Calculated properties

* Sc4CN3 in Pm-3m: r²SCAN intermediate principal plasma energy normalized to the largest 1, planar-surface αs 60 %, T_vis (daylight, 10 nm thick film) 59 %, −Re(ε)/Im(ε) at a wavelength of 633 nm 0.00, R at 633 nm 24 %, difference in %R between polarizations (λ = 633 nm) 0 points
* Hf3NH4 in R-3m, rhombohedral: PBEsol atomic volume 9.2 Å³ per atom
* ScNb2C2N in I4/mmm: r²SCAN atomic volume 11.3 Å³ per atom
* SrO2 in Pa-3: HSE06 calculated minimum direct energy gap 5.20 eV